Computed values

Task: estimate the rev-vdW-DF2//r²SCAN+rVV10 result for the reaction [C2H3O2]* + Zr(NMe2)4 → NMe2* + [C2H3O2]Zr(NMe2)3* (Zr(NMe2)4 = tetrakis(dimethylamido)zirconium) at a full inhibitor layer of acetic acid (bound by AcOH → C2H3O2* + ½ H2; 7.4 per nm²) on clean W(110) surface (in-plane cell area 1.48 nm²) (remark: not checked against measurements; from a constrained structure, not a true saddle).
Answer: transition-state energy (relative to the separated reactants) 7.02 eV and activation barrier (from the adsorbed state) 7.54 eV

Task: estimate the ωB97M-V//r²SCAN+rVV10 result for the reaction [C2H3O2]* + Hf(MeCp)2Me(OMe) → Me* + [C2H3O2]Hf(MeCp)2(OMe) (Hf(MeCp)2Me(OMe) = methoxo(methyl)bis(methylcyclopentadienyl)hafnium) at a full inhibitor layer of acetic acid (bound by AcOH + NH2* → C2H3O2* + NH3; 4.3 per nm²), less one molecule per cell, on amorphous Si3N4, surface groups: 4.3 NH2/nm² + 4.3 NH/nm² (in-plane cell area 1.16 nm²) (remark: not checked against measurements; an unconfirmed saddle; its edge-sharing tetrahedra may be unusually reactive; one patch of a glass that a learned potential made; the slab has a lower form).
Answer: transition-state energy (relative to the separated reactants) 1.10 eV and activation barrier (from the adsorbed state) 2.32 eV

Q: What does rev-vdW-DF2//r²SCAN+rVV10 give for the reaction RuO4 → RuO4* (between the inhibitors) at a full inhibitor layer of CF3COOH (bound by CF3COOH → C2O2F3* + ½ H2; 6.3 per nm²) on clean Ru(0001) surface (in-plane cell area 1.57 nm²) (remark: not checked against measurements; the inhibitors move aside, over an unknown barrier; the top may be a constrained point on the way into the layer)?
A: The transition-state energy (relative to the separated reactants) is 2.94 eV and the activation barrier (from the adsorbed state) is 3.13 eV.

Task: estimate the HSE06-D3(BJ)//r²SCAN+rVV10 result for the reaction O-[C3H9Si]* + Hf(NMe2)4 → O-Hf(NMe2)3* + [C3H9Si]NMe2 (Hf(NMe2)4 = tetrakis(dimethylamido)hafnium) at a full inhibitor layer of methoxytrimethylsilane (bound by SiMe3(OMe) + H* → SiC3H9* + CH4O; 2.5 per nm²), less one molecule per cell, on amorphous HfO2 with 6.7 OH/nm² (in-plane cell area 1.19 nm²) (remark: not checked against measurements; one patch of a glass that a learned potential made).
Answer: transition-state energy (relative to the separated reactants) 0.34 eV, activation barrier (from the adsorbed state) 1.53 eV, reaction energy (from the separated reactants to the adsorbed products) -0.82 eV and reaction energy (from the separated reactants to the separated products) -0.74 eV

Task: estimate the r²SCAN+rVV10 result for the reaction [C2H5O]* + MoCl5 → Cl* + [C2H5O]MoCl4 at a full inhibitor layer of ethanol (bound by EtOH + OH* → C2H5O* + H2O; 3.4 per nm²), less one molecule per cell, on amorphous MoO3 with 4.1 OH per nm² (a model of molybdenum's native oxide) (1.46 nm² cell) (remark: not checked against measurements; one patch of a glass that a learned potential made).
Answer: transition-state energy (relative to the separated reactants) -0.73 eV, activation barrier (from the adsorbed state) 0.89 eV and reaction energy (from the separated reactants to the separated products) -0.27 eV

Q: What does rev-vdW-DF2//r²SCAN+rVV10 give for the reaction Hf(NMe2)4 → C8H23HfN4* + H* (by C-H scission, on the surface's metal atoms; Hf(NMe2)4 = tetrakis(dimethylamido)hafnium) at a full inhibitor layer of bis(dimethylamino)dimethylsilane (bound by SiMe2(NMe2)2 → SiC4H12N* + C2H6N*; 1.1 per nm²), less one molecule per cell, on TiN (100), bare (in-plane cell area 1.78 nm²) (remark: not checked against measurements)?
A: The transition-state energy (relative to the separated reactants) is -0.11 eV, the activation barrier (from the adsorbed state) is 2.44 eV and the shift of the transition-state energy by the inhibitor (inhibited less uninhibited surface, each at its best site) is 1.39 eV.

Q: What does r²SCAN on r²SCAN+rVV10 geometries give for the reaction Si-C + HF → Si-F + H-C of one molecule with one Si-C bond in amorphous SiCN:H with a hydrogen content of 39 at.% (simulation cell Si₃₆N₂₂C₂₈H₅₄) (at a typical Si–C linkage of 1.89 Å, target Si bonded to 3 N and 1 C, leaving C to 2 H and 2 Si, with Si–C–X angles of 107°, 110° and 115°) (remark: barely checked against measurements; the glass is a bond-switching model; probably about 0.2 eV too low, to judge by coupled cluster on molecules)?
A: The transition-state energy (relative to the free gas and the empty glass) is 1.85 eV and the activation barrier (from the molecule's lowest state beside the bond) is 2.11 eV.

Task: estimate the PBE0-D3(BJ) on r²SCAN+rVV10 geometries result for the reaction Si-Si + H2O → Si-OH + H-Si of one molecule with one Si-Si bond in Si52N56H16 model of Si-rich a-SiN:H with 13% hydrogen content (for one 2.5 Å bond taken as typical, between an attacked Si with 3 N and 1 Si nearest neighbours and a leaving Si with 3 N and 1 Si at 81°, 109° and 133° to the bond) (remark: barely checked against measurements; the glass is a bond-switching model; probably about 0.2 eV too low, to judge by coupled cluster on molecules; the attacked bond doesn't fully break).
Answer: transition-state energy (relative to the free gas and the empty glass) 1.52 eV and activation barrier (from the molecule's lowest state beside the bond) 2.22 eV

Task: estimate the r²SCAN+rVV10 result for the reaction [C4H10N]* + MoO2Cl2 → Cl* + [C4H10N]MoO2Cl* at a full inhibitor layer of butylamine (bound by BuNH2 → C4H10N* + ½ H2; 5.9 per nm²) on clean Mo(110) surface (in-plane cell area 1.54 nm²) (remark: not checked against measurements; the top may be a constrained point on the way into the layer).
Answer: transition-state energy (relative to the separated reactants) 1.39 eV

Q: What does rev-vdW-DF2//r²SCAN+rVV10 give for the reaction O-[C4H12NSi]* + HfCp2Me2 → O-Hf(C5H5)2Me* + [C4H12NSi]Me (HfCp2Me2 = bis(cyclopentadienyl)dimethylhafnium) at a full inhibitor layer of bis(dimethylamino)dimethylsilane (bound by SiMe2(NMe2)2 + H* → SiC4H12N* + C2H7N; 2.1 per nm²), less one molecule per cell, on amorphous SiO2 with 4.1 OH/nm² (in-plane cell area 1.45 nm²) (remark: not checked against measurements; a higher saddle may lie on the way; from a constrained structure, not a true saddle; one patch of a glass that a learned potential made; the reference layer relaxed to a lower form; the slab has a lower form)?
A: The transition-state energy (relative to the separated reactants) is 2.22 eV and the activation barrier (from the adsorbed state) is 2.95 eV.

Task: estimate the r²SCAN+rVV10 result for the reaction O-H* + MoCl5 → O-MoCl4* + HCl at a full inhibitor layer of acetic acid (bound by AcOH + OH* → C2H3O2* + H2O; 3.9 per nm²), less one molecule per cell, on amorphous Ta2O5 with 4.7 OH/nm² (in-plane cell area 1.27 nm²) (remark: not checked against measurements; one patch of a glass that a learned potential made; the slab has a lower form).
Answer: transition-state energy (relative to the separated reactants) -0.57 eV, activation barrier (from the adsorbed state) 1.15 eV, shift of the transition-state energy by the inhibitor (inhibited less uninhibited surface, each at its best site) 1.58 eV, reaction energy (from the separated reactants to the adsorbed products) -1.47 eV and reaction energy (from the separated reactants to the separated products) -1.18 eV

Task: estimate the r²SCAN+rVV10 result for the reaction [C4H9O3P]H* + HfCl4 → [C4H9O3P]HfCl3* + HCl at a full inhibitor layer of butylphosphonic acid (bound by BuPO3H2 → PC4H10O3* + H*; 3.8 per nm²) on bare TiSi2(001) in the C54 phase (in-plane cell area 1.57 nm²) (remark: not checked against measurements; the slab has a lower form).
Answer: transition-state energy (relative to the separated reactants) -0.75 eV and activation barrier (from the adsorbed state) 0.61 eV

Q: What does HSE06-D3(BJ)//r²SCAN+rVV10 give for the etch step (*Ge)(*Si)SiCl2 + Cl(g) → (*Si)SiCl3 + *Ge• (Cl• breaking the Si-Ge back bond, from the Si side; once the site has reacted with 1 Cl2) on Si0.5Ge0.5(100)(2×1) with one Cl per dimer atom (1.22 nm² slab cell) (remark: this method missed its lab check on barriers; includes the strain of a crowded layer; its electronic state is in doubt; one random arrangement of the alloy; semilocal DFT tends to lower or remove radicals' barriers; the saddle covers only a later part of the step; without the halogen atom's spin-orbit coupling)?
A: The transition-state energy (relative to the separated reactants) is -1.35 eV.

Task: estimate the r²SCAN+rVV10 result for the reaction O-H* + MoCl5 → O-MoCl4* + HCl at a full inhibitor layer of bis(dimethylamino)dimethylsilane (bound by SiMe2(NMe2)2 + H* → SiC4H12N* + C2H7N; 1.4 per nm²), less one molecule per cell, on Cu2O(100) with 5.6 bridging OH/nm² (model of native copper oxide) (in-plane cell area 1.43 nm²) (remark: not checked against measurements).
Answer: transition-state energy (relative to the separated reactants) -2.45 eV, activation barrier (from the adsorbed state) 0.52 eV, shift of the transition-state energy by the inhibitor (inhibited less uninhibited surface, each at its best site) -0.21 eV, reaction energy (from the separated reactants to the adsorbed products) -2.72 eV and reaction energy (from the separated reactants to the separated products) -2.39 eV

Task: estimate the HSE06-D3(BJ)//r²SCAN+rVV10 result for the reaction O-H* + Hf(NMe2)4 → O-Hf(NMe2)3* + HNMe2 (Hf(NMe2)4 = tetrakis(dimethylamido)hafnium) at a full inhibitor layer of aniline (bound by aniline + OH* → C6H6N* + H2O; 4.5 per nm²), less one molecule per cell, on amorphous Al2O3 with 7.2 OH per nm² (1.11 nm² cell) (remark: not checked against measurements; from a constrained structure, not a true saddle; one patch of a glass that a learned potential made; the slab has a lower form).
Answer: transition-state energy (relative to the separated reactants) 3.71 eV and activation barrier (from the adsorbed state) 4.55 eV

Task: estimate the PBE0-D3(BJ) on r²SCAN+rVV10 geometries result for the reaction P=O + NH3 → P(NH2)-OH of one molecule with one P=O bond in borophosphosilicate glass (BPSG) with 3 B and 2 P atoms per 14 Si atoms (Si28B6P4O75 cell) (at one 1.45 Å bond picked for a low transition state, with the attacked P bonded to O at 1.45, O at 1.56, O at 1.57 and O at 1.58 Å, and the double bond's O to P at 1.45 Å, the 1st of 2 such) (remark: barely checked against measurements; the glass is a bond-switching model; probably about 0.2 eV too low, to judge by coupled cluster on molecules).
Answer: transition-state energy (relative to the free gas and the empty glass) 0.97 eV and activation barrier (from the molecule's lowest state beside the bond) 1.48 eV